Q: What does DFT (r2SCAN) give for PtZn$_3$ (No. 221)?
A: The density of states within about 0.4 eV of the Fermi level is 0.272 states/eV per atom.

Q: What does HSE12 give for Ce$_6$Ge$_3$Br$_4$Cl$_2$ (No. 12)?
A: The largest spin moment on one atom is 0.980 μB.

Q: What does DFT (r2SCAN) give for BaCa$_4$TeSe$_4$ (No. 12)?
A: The volume is 29 Å³/atom.

Task: estimate the DFT (LDA) result for Sr2Ag2Zn (C2/m).
Answer: density of states within about 0.4 eV of the Fermi level 0.566 states/eV per atom